- 4H-carborundum, substitutional Fe on the Si site (Fe_Si), on the 2b site with 4 C neighbours at a mean 1.89 Å: DD-RSH-CAM (remark: this method missed its lab check on levels) photoluminescence linewidth at 300 K for recombination of a conduction-band electron with the defect in charge state 0 0.36 eV
- monoclinic gallium sesquioxide, substitutional Li on the Ga site (Li_Ga), on the 4i site with 4 O neighbours at a mean 1.85 Å: HSE06 hybrid DFT (remark: a lower state may be missing) photoluminescence linewidth at 300 K for recombination of a conduction-band electron with the defect in charge state -1 0.75 eV
- c-boron nitride, substitutional Y on the B site (Y_B): DD-RSH-CAM (remark: not converged with the cell's size) photoluminescence linewidth at 300 K for recombination of a conduction-band electron with the defect in charge state +1 0.71 eV
- anatase (titanium(IV) oxide), substitutional Gd on the Ti site (Gd_Ti): DD-RSH-CAM (remark: this method missed its lab check on levels) photoluminescence linewidth at 300 K for recombination of a conduction-band electron with the defect in charge state 0 0.80 eV